According to r²SCAN, SnSbTe3 (P21/m) has a volume of 33.6 Å³/atom.